Simulation summary

## SiH₂I adsorbed on the Si-terminated (112) surface of tetragonal WSi₂
RPBE//rev-vdW-DF2 results
remark: the same calculation in rev-vdW-DF2 missed its lab check; some starts fell apart, so it may be short-lived
formation energy relative to SiH₄(g), HI(g) and H₂(g): -1.16 eV

## single F-for-O substitution in amorphous-phase Ga₂O₃, in place of an O atom that had three Ga nearest neighbors at 1.83, 1.93 and 1.95 Å
DD-PBE0 results
remark: a learned potential made the glass; not checked against measurements; one site in one model
O vacancy filling energy relative to ½F₂ (q = 0 empty, q = +1 filled, EF at the CBM, negative if exothermic): -3.54 eV
O vacancy filling energy relative to ½F₂ (q = +2 empty, q = +1 filled, EF at the CBM, negative if exothermic): -5.81 eV

## α-cristobalite SiO2(101) with 4.9 single silanols per nm², band of the O-H stretch of OH bonded to Si (one mode per cell) at the reacting site after the step O-HfCl3* + N2H4 → O-HfCl2(NHNH2)* + HCl (earlier: HfCl4 binds at O-H and loses Cl as HCl), 1.6 nm² cell
r2SCAN+rVV10 results
remark: the product may have lower forms
d_avg of the bonds involved in the stretching mode: 0.961 angstrom
bond-projected interatomic force constant in Cartesian coordinates: 50.1 eV/Å²

## dissociation of adsorbed CH₃NH₂ into CH₂NH₂* and H* on Al-terminated θ-CuAl₂(001)
harmonic transition-state theory on r2SCAN+rVV10//rev-vdW-DF2 results
remark: the same calculation in rev-vdW-DF2 missed its lab check on barriers
log10 of the forward rate coefficient in s⁻¹ at 200 °C: -2.8
log10 of the forward rate coefficient in s⁻¹ at 300 °C: -0.2
log10 of the forward rate coefficient in s⁻¹ at 400 °C: 1.7
log10 kb (s⁻¹ per site, unit coverages) at 300 °C: 2.9
base-10 logarithm of the reactive sticking coefficient at 300 °C: -6.6

## single interstitial Fe atom in a-SiO₂, defect charge +1, ensemble average over cells
r²SCAN results
remark: a learned potential made the glass
Bader net charge qB of Fe at the top of the migration barrier: 0.87 e
net spin moment at the transition state of migration: 3 μB
NN distance of Fe (migration transition state, TS): 2.15 angstrom
strain energy of the glass at the transition state of migration: 0.54 eV

## a-WO₃ with 4.1 OH/nm² (W native oxide model), reaction C2H3O2* + H* → AcOH at a full inhibitor layer of acetic acid (bound by AcOH + OH* → C2H3O2* + H2O; 3.4 per nm²), 1.46 nm² surface unit cell
ωB97M-V//r2SCAN+rVV10 results
remark: r2SCAN+rVV10 missed its lab check on layers' densities and losses; a higher saddle may lie on the way; one patch of a glass that a learned potential made
barrier height: 0.83 eV

## Ga-substituted 3C-SiC (F-43m, 0.926% of the C sublattice, dopant concentration 4.5×10²⁰ cm⁻³), periodic neutral impurities, r2SCAN lattice of the undoped host, spin-orbit coupling neglected
TASK on r2SCAN geometries results
remark: not checked against measurements
dopant-induced VB edge shift (host-core reference): -0.074 eV
remaining spectral weight at the top of the valence band: 85 %
projection of the VBM state onto Ga: 0.8 %
difference in valence band edge energy between spin channels (minority minus majority): 0.010 eV
EC(doped) − EC(undoped) with the host cores aligned: 0.009 eV
unfolded spectral weight of the conduction band minimum: 99 %

## C₂H₄* dissociation to CH₂CH* and H* on the Al/Ni-terminated NiAl(110) surface at a preadsorbed Al(CH₃) coverage of 6.4 nm⁻², 0.94 nm² surface supercell
rev-vdW-DF2 results
remark: not checked against measurements; the layer rearranges into a higher form than its reference, and a lower one may exist
reaction energy E_rxn, non-interacting separate adsorbates: 0.71 eV

## amorphous In-Ga-Zn-O (In:Ga:Zn = 3:2:1), In atom (neighbours O at 2.03, 2.05, 2.10 and 2.10 Å; nearest metal Zn at 3.08 Å; 2.24 Å from the defect) at an O vacancy (charge +1; the missing O was bonded to 3 In; nearest metals In at 2.1 Å, In at 2.2 Å, In at 2.3 Å, Ga at 3.0 Å and Ga at 3.4 Å)
HSE06 on r2SCAN geometries results
remark: a learned potential made the glass; it may ionize in a larger cell; this form is never the stable one in HSE06
local s spin magnetization inside the PAW sphere: 0.011 electrons
on-site p spin magnetisation within the PAW radius: 0.008 electrons
d-orbital spin population in the atom's PAW sphere: 0.005 electrons

## zinc-blende InAs (F-43m), interstitial Li, in the growth that favours it most, with chemical potentials relative to the elements of -0.92 eV for Li
r2SCAN+rVV10 with HSE06 band edges results
remark: a lower state may be missing; not checked against measurements
defect formation energy at the valence band maximum (q = +1): -0.50 eV
energy of defect formation with the Fermi level at the gap centre: -0.29 eV

## reaction Ta((CH3)3CN)(N(CH3)2)2(NH)* → Ta((CH3)3CN)(HN(CH3)2)(N(CH3)2)N* on N-terminated ε-TaN(10-11)
r2SCAN+rVV10//rev-vdW-DF2 results
remark: the same calculation in rev-vdW-DF2 missed its lab check
forward barrier Ea,fwd, referenced to the adsorbed reactant: 1.24 eV

## Ru(cyclo[CH2CHCHCHCHCH])(cymene) adsorbed on Ru(0001), cymene: p-cymene
r2SCAN+rVV10//rev-vdW-DF2 results
remark: the same calculation in rev-vdW-DF2 missed its lab check
formation energy relative to Ru(s), CH₄(g) and H₂(g): 13.40 eV